[DFT (r2SCAN)] orthorhombic NaCo4Se4 (space group Pmm2, No. 25): site magnetic moment (max.) = 2.13 μB, magnetization = 0.00 T, abs((N_↑ − N_↓)/(N_↑ + N_↓)) at E_F = 0.0 %, magnetic energy difference ΔE = E_other − E_FM (lowest-energy other order) = -14 meV per magnetic atom
[DFT-PBEsol] tetragonal Ce3Co2B2N3 (space group I4/mmm, No. 139): log10 of the Kondo temperature T_K in K = 3.9, Ce 4f⁰ weight in the Kondo model = 41 %, average mixing strength of the 4f states from the Fermi energy down to 3 eV below it = 259 meV
[r2SCAN+rVV10] trigonal Li2PtI6 (space group P-31m, No. 162): total magnetic moment per atom = 0.00 μB/atom
[DFT (r2SCAN)] TlCuFe2S4 (space group Cm): ρ_calc = 4.23 g/cm³, decomposition energy (negative if stable) = 61 meV atom⁻¹, atomisation energy per atom = 3.89 eV atom⁻¹